First-principles data

[PET-MAD-S 1.6 (machine-learned potential)] LiRhS2 [R-3m, No. 166]: softest optical mode frequency at q = 0 (negative if unstable) = 154.2 cm⁻¹